First-principles data

Within LDA, tetragonal Rh₃Ir (I4/mmm, No. 139) (remark: doubtful: it includes the strain energy of another functional's geometry) is found to have an enthalpy of formation of 0.00 eV atom⁻¹. Within PBEsol, Mn6CoNi (P-6m2) (1 + 1 superlattice) is found to have an enthalpy of formation of -0.03 eV atom⁻¹. Within PBEsol, orthorhombic Cu₅Pt₅InPb (Pmm2, No. 25) (2:2 superlattice) is found to have an enthalpy of formation of -0.07 eV atom⁻¹. Within vdW-DF-C09, monoclinic Rh₂SnSiS₂ (P2₁, No. 4) (2:2 superlattice) (remark: doubtful: it includes the strain energy of another functional's geometry) is found to have an enthalpy of formation of -0.65 eV atom⁻¹. NaAgCdSeS (P3m1) (1 + 1 superlattice) was studied in r2SCAN, where its enthalpy of formation equals -0.72 eV atom⁻¹. Within HSE06, Hf2OsAl3 (P63/mmc) is found to have an enthalpy of formation of -0.65 eV atom⁻¹. Within PBEsol, rhombohedral CsGdS₂ (R3̄m, No. 166) is found to have an enthalpy of formation of -1.90 eV atom⁻¹. Within PBEsol, orthorhombic Li₂MnBr₂Cl₂ (Pmm2, No. 25) (2:2 superlattice) is found to have an enthalpy of formation of -1.42 eV atom⁻¹. GdInAl2 (P4/mmm) was studied in HSE06, where its enthalpy of formation equals -0.41 eV atom⁻¹. Within LDA, cubic LiLuPdGe (F4̄3m, No. 216) (remark: doubtful: it includes the strain energy of another functional's geometry) is found to have an enthalpy of formation of -0.77 eV atom⁻¹. 1T-CrTe₂ was studied in LDA, where its enthalpy of formation equals -0.10 eV atom⁻¹. trigonal Rh₆FeIr (P3̄m1, No. 164) (2:2 superlattice) was studied in TM (remark: doubtful: it includes the strain energy of another functional's geometry), where its enthalpy of formation equals -0.01 eV atom⁻¹. Within PBEsol, tetragonal Rh₆CoNi (P4/mmm, No. 123) (1:1 superlattice) is found to have an enthalpy of formation of 0.06 eV atom⁻¹. cubic LiCoIrSi (F4̄3m, No. 216) (1:1 superlattice) was studied in HSE06, where its enthalpy of formation equals -0.55 eV atom⁻¹. Al2NbVO8 (Pmma) (2 + 2 superlattice) was studied in PBEsol, where its enthalpy of formation equals -2.61 eV atom⁻¹. Within LDA, orthorhombic MgGeSbAs (I2₁2₁2₁, No. 24) (1:1 superlattice) (remark: doubtful: it includes the strain energy of another functional's geometry) is found to have an enthalpy of formation of -0.12 eV atom⁻¹. Within PBEsol, tetragonal RhCu₄ (I4/m, No. 87) is found to have an enthalpy of formation of 0.04 eV atom⁻¹. tetragonal Fe₂PtPdSi₂ (P4mm, No. 99) was studied in PBEsol, where its enthalpy of formation equals -0.52 eV atom⁻¹. triclinic Pb₂Si₅Ge₅ (P1̄, No. 2) (2:2 superlattice) was studied in r²SCAN-L (remark: doubtful: it includes the strain energy of another functional's geometry), where its enthalpy of formation equals 0.19 eV atom⁻¹. O1-NiO₂ was studied in r²SCAN+rVV10, where its enthalpy of formation equals -0.93 eV atom⁻¹. Within r2SCAN, hexagonal BaAuSi (P6̄m2, No. 187) is found to have an enthalpy of formation of -0.67 eV atom⁻¹. WMoAsPBr2 (P3m1) (2 + 2 superlattice) was studied in SevenNet-0+D3(BJ) (machine-learned potential) (remark: doubtful: it relaxed to a cell whose proportions differ from the given one's by over 8%), where its enthalpy of formation equals -0.39 eV atom⁻¹. orthorhombic Al₂SbAs (Cmmm, No. 65) (1:1 superlattice) was studied in PET-OMAD-S (machine-learned potential), where its enthalpy of formation equals -0.20 eV atom⁻¹. trigonal Zr₂Mn₂GaGeC₂ (P3m1, No. 156) (2:2 superlattice) was studied in PBEsol, where its enthalpy of formation equals -0.43 eV atom⁻¹. tetragonal Sr₂MgZnN (P4/mmm, No. 123) was studied in r2SCAN, where its enthalpy of formation equals -0.38 eV atom⁻¹. Within r2SCAN, MnCoRu4Sb2 (P4/mmm) (2 + 2 superlattice) (remark: not the ground state; doubtful: it includes the strain energy of another functional's geometry) is found to have an enthalpy of formation of 0.02 eV atom⁻¹. Within HSE06, tetragonal Mn₂FeIr₂CoAlGa (P4̄m2, No. 115) (2:2 superlattice) (remark: doubtful: the cell's symmetry or starting geometry may have kept it from a lower structure) is found to have an enthalpy of formation of -0.49 eV atom⁻¹. orthorhombic WPtPd (Imm2, No. 44) was studied in r2SCAN, where its enthalpy of formation equals -0.22 eV atom⁻¹. Within rMS-RPBEl, orthorhombic HfZrTi₂Ge₈ (Pmm2, No. 25) (2:2 superlattice) (remark: doubtful: it includes the strain energy of another functional's geometry) is found to have an enthalpy of formation of -0.53 eV atom⁻¹. Within rev-vdW-DF2, monoclinic TiZrSSe₃ (Pm, No. 6) is found to have an enthalpy of formation of -1.33 eV atom⁻¹. Within MACE-MPA-0 (machine-learned potential), monoclinic MgPb₂SnS₄ (C2/m, No. 12) is found to have an enthalpy of formation of -0.68 eV atom⁻¹. orthorhombic Ca₂CdZnSe₄ (Pmm2, No. 25) was studied in HSE06, where its enthalpy of formation equals -1.32 eV atom⁻¹.